DFT results

| Compound | Symmetry | Case | Functional | B_0 [GPa] |
|---|---|---|---|---|
| ZrSiC2 | P3m1, No. 156 | -1.2% [11-20] uniaxial strain | DFT-PBEsol | 168 |